Calculated properties

DFT (r2SCAN) gives ScZrIn2 (space group P4/mmm) (remark: metallic, and in good metals electrons carry most of the heat) a B/G ratio of 1.71, a compressional wave velocity of 4.69 km s⁻¹, a shear sound velocity of 2.68 km s⁻¹, an average sound velocity of 2.98 km s⁻¹, a θ_Debye of 316 K and a minimum lattice thermal conductivity κ_min of 0.71 W m-1 K-1.
DFT (r2SCAN) gives Ni4ZnIn (space group C2/m) (remark: metallic, and in good metals electrons carry most of the heat) a B/G ratio of 3.25, a compressional wave velocity of 5.06 km s⁻¹, a shear sound velocity of 2.36 km s⁻¹, an average sound velocity of 2.66 km s⁻¹, a θ_Debye of 343 K and a minimum lattice thermal conductivity κ_min of 1.0 W m-1 K-1.
DFT (r2SCAN) gives Sr2Pd6AlAs (space group R-3m) (remark: metallic, and in good metals electrons carry most of the heat) a B/G ratio of 4.42, a compressional wave velocity of 4.02 km s⁻¹, a shear sound velocity of 1.68 km s⁻¹, an average sound velocity of 1.90 km s⁻¹, a θ_Debye of 204 K and a minimum lattice thermal conductivity κ_min of 0.54 W m-1 K-1.
DFT (r2SCAN) gives CrPt6Cu5 (space group Immm) (remark: metallic, and in good metals electrons carry most of the heat) a B/G ratio of 2.87, a compressional wave velocity of 4.46 km s⁻¹, a shear sound velocity of 2.17 km s⁻¹, an average sound velocity of 2.44 km s⁻¹, a θ_Debye of 305 K and a minimum lattice thermal conductivity κ_min of 0.86 W m-1 K-1.
r²SCAN+rVV10 gives C34H44 (space group P-1) a B/G ratio of 2.22, a compressional wave velocity of 3.94 km s⁻¹, a shear sound velocity of 2.09 km s⁻¹, an average sound velocity of 2.33 km s⁻¹, a θ_Debye of 346 K and a minimum lattice thermal conductivity κ_min of 1.1 W m-1 K-1.
DFT (r2SCAN) predicts that TiV2Ga3 (space group Cmmm) (remark: metallic, and in good metals electrons carry most of the heat) has a B/G ratio of 1.56, a compressional wave velocity of 5.77 km s⁻¹, a shear sound velocity of 3.40 km s⁻¹, an average sound velocity of 3.76 km s⁻¹, a θ_Debye of 458 K and a minimum lattice thermal conductivity κ_min of 1.2 W m-1 K-1.
DFT (r2SCAN) gives SrMg4Zn (space group Pmma) (remark: metallic, and in good metals electrons carry most of the heat) a B/G ratio of 1.88, a compressional wave velocity of 4.61 km s⁻¹, a shear sound velocity of 2.57 km s⁻¹, an average sound velocity of 2.86 km s⁻¹, a θ_Debye of 290 K and a minimum lattice thermal conductivity κ_min of 0.63 W m-1 K-1.
DFT (r2SCAN) predicts that Pt3CuB (space group C2/m) (remark: metallic, and in good metals electrons carry most of the heat) has a B/G ratio of 3.43, a compressional wave velocity of 4.22 km s⁻¹, a shear sound velocity of 1.93 km s⁻¹, an average sound velocity of 2.18 km s⁻¹, a θ_Debye of 270 K and a minimum lattice thermal conductivity κ_min of 0.78 W m-1 K-1.
r²SCAN+rVV10 gives C13H18N4S (space group P-1) a B/G ratio of 2.76, a compressional wave velocity of 3.45 km s⁻¹, a shear sound velocity of 1.71 km s⁻¹, an average sound velocity of 1.92 km s⁻¹, a θ_Debye of 274 K and a minimum lattice thermal conductivity κ_min of 0.88 W m-1 K-1.
DFT (r2SCAN) predicts that KZn4SbO7 (space group P63mc) has a B/G ratio of 2.88, a compressional wave velocity of 6.30 km s⁻¹, a shear sound velocity of 3.07 km s⁻¹, an average sound velocity of 3.45 km s⁻¹, a θ_Debye of 443 K and a minimum lattice thermal conductivity κ_min of 1.3 W m-1 K-1.
DFT (r2SCAN) predicts that Y4IrZn3 (space group P4/mmm) (remark: metallic, and in good metals electrons carry most of the heat) has a B/G ratio of 1.99, a compressional wave velocity of 4.29 km s⁻¹, a shear sound velocity of 2.35 km s⁻¹, an average sound velocity of 2.62 km s⁻¹, a θ_Debye of 279 K and a minimum lattice thermal conductivity κ_min of 0.64 W m-1 K-1.
DFT (r2SCAN) gives monoclinic InVO4 (space group C2/m) a B/G ratio of 3.17, a compressional wave velocity of 6.37 km s⁻¹, a shear sound velocity of 3.00 km s⁻¹, an average sound velocity of 3.38 km s⁻¹, a θ_Debye of 419 K and a minimum lattice thermal conductivity κ_min of 1.2 W m-1 K-1.
DFT (r2SCAN) gives BaCa2V2O8 (space group R-3) a B/G ratio of 2.19, a compressional wave velocity of 5.83 km s⁻¹, a shear sound velocity of 3.10 km s⁻¹, an average sound velocity of 3.47 km s⁻¹, a θ_Debye of 432 K and a minimum lattice thermal conductivity κ_min of 1.2 W m-1 K-1.
DFT (r2SCAN) predicts that Sc2Pt4AlSi (space group Amm2) (remark: metallic, and in good metals electrons carry most of the heat) has a B/G ratio of 2.60, a compressional wave velocity of 4.73 km s⁻¹, a shear sound velocity of 2.38 km s⁻¹, an average sound velocity of 2.67 km s⁻¹, a θ_Debye of 315 K and a minimum lattice thermal conductivity κ_min of 0.83 W m-1 K-1.
DFT (r2SCAN) gives Ag2HgSiS4 (space group I-42m) a B/G ratio of 3.79, a compressional wave velocity of 4.00 km s⁻¹, a shear sound velocity of 1.77 km s⁻¹, an average sound velocity of 1.99 km s⁻¹, a θ_Debye of 211 K and a minimum lattice thermal conductivity κ_min of 0.53 W m-1 K-1.
DFT (r2SCAN) gives Ti4Au3Al2 (space group C2/m) (remark: metallic, and in good metals electrons carry most of the heat) a B/G ratio of 2.37, a compressional wave velocity of 4.63 km s⁻¹, a shear sound velocity of 2.41 km s⁻¹, an average sound velocity of 2.69 km s⁻¹, a θ_Debye of 315 K and a minimum lattice thermal conductivity κ_min of 0.81 W m-1 K-1.
DFT (r2SCAN) predicts that ScZr2Ga2 (space group P4/mbm) (remark: metallic, and in good metals electrons carry most of the heat) has a B/G ratio of 1.57, a compressional wave velocity of 5.68 km s⁻¹, a shear sound velocity of 3.34 km s⁻¹, an average sound velocity of 3.70 km s⁻¹, a θ_Debye of 405 K and a minimum lattice thermal conductivity κ_min of 0.93 W m-1 K-1.
r²SCAN+rVV10 predicts that ordered Ba0.5Sr0.5AgSb (space group P-3m1) has a B/G ratio of 1.52, a compressional wave velocity of 3.74 km s⁻¹, a shear sound velocity of 2.21 km s⁻¹, an average sound velocity of 2.45 km s⁻¹, a θ_Debye of 236 K and a minimum lattice thermal conductivity κ_min of 0.48 W m-1 K-1.
DFT (r2SCAN) gives CaAu6Zn6 (space group Immm) (remark: metallic, and in good metals electrons carry most of the heat) a B/G ratio of 4.34, a compressional wave velocity of 3.40 km s⁻¹, a shear sound velocity of 1.43 km s⁻¹, an average sound velocity of 1.61 km s⁻¹, a θ_Debye of 188 K and a minimum lattice thermal conductivity κ_min of 0.53 W m-1 K-1.
DFT (r2SCAN) gives La3MnGa3 (space group C2/m) (remark: metallic, and in good metals electrons carry most of the heat) a B/G ratio of 1.92, a compressional wave velocity of 3.72 km s⁻¹, a shear sound velocity of 2.06 km s⁻¹, an average sound velocity of 2.30 km s⁻¹, a θ_Debye of 231 K and a minimum lattice thermal conductivity κ_min of 0.50 W m-1 K-1.
DFT (r2SCAN) gives Sc3Cu2Zn (space group P4/mmm) (remark: metallic, and in good metals electrons carry most of the heat) a B/G ratio of 1.98, a compressional wave velocity of 5.42 km s⁻¹, a shear sound velocity of 2.98 km s⁻¹, an average sound velocity of 3.32 km s⁻¹, a θ_Debye of 381 K and a minimum lattice thermal conductivity κ_min of 0.94 W m-1 K-1.
DFT (r2SCAN) gives Ti2Fe3Sb2 (space group R3m) a B/G ratio of 0.98, a compressional wave velocity of 5.05 km s⁻¹, a shear sound velocity of 3.32 km s⁻¹, an average sound velocity of 3.64 km s⁻¹, a θ_Debye of 437 K and a minimum lattice thermal conductivity κ_min of 1.1 W m-1 K-1.
DFT (r2SCAN) predicts that cubic double perovskite Ba2YRuO6 has a B/G ratio of 1.79, a compressional wave velocity of 6.39 km s⁻¹, a shear sound velocity of 3.62 km s⁻¹, an average sound velocity of 4.02 km s⁻¹, a θ_Debye of 490 K and a minimum lattice thermal conductivity κ_min of 1.3 W m-1 K-1.
r²SCAN+rVV10 predicts that Y4SbAsSe2 (space group P2/m) (remark: metallic, and in good metals electrons carry most of the heat) has a B/G ratio of 1.60, a compressional wave velocity of 4.97 km s⁻¹, a shear sound velocity of 2.90 km s⁻¹, an average sound velocity of 3.22 km s⁻¹, a θ_Debye of 326 K and a minimum lattice thermal conductivity κ_min of 0.69 W m-1 K-1.